DFT results

[PW91] PdNb2Se3S3, sheet (remark: doubtful: it includes the strain energy of another functional's geometry): energy of mixing from PdNb2S6 and PdNb2Se6 as such sheets = -2.526 meV/atom